Mg2CdZn3O6 in P3m1 by mBJ → electron effective mass m* 0.56 mₑ
B2Te5 in I4/m by LDA → electron effective mass m* 0.34 mₑ
alpha-bismuth iron oxide, (0001)-plane biaxial strain: +2.25% by r2SCAN (remark: doubtful) → electron effective mass m* 3.94 mₑ
MgCdO2 in R-3m by PBE+D3(BJ) → electron effective mass m* 0.21 mₑ
TaBiBa2O6 in Pmm2, +3% uniaxial deformation along [001] by GLLB-SC (remark: doubtful) → electron effective mass m* 1.51 mₑ
Ge5SiN8 in I-4 by PBEsol → electron effective mass m* 0.25 mₑ
ZnCd2MgTe4 in Pm, 4.5 GPa by r2SCAN → electron effective mass m* 0.14 mₑ
moschelite (HgI) in I4/mmm, +0.75% uniaxial strain along [100] by LDA → electron effective mass m* 0.15 mₑ